Simulation summary

crystal	space group	theory	remark	enthalpy of mixing ΔH_mix from the Ibam end members ZnSiO3 and MgSiO3 [meV atom⁻¹]
MgO6Si2Zn	I222, no. 23	LDA	doubtful: it includes the strain energy of another functional's geometry	-3.596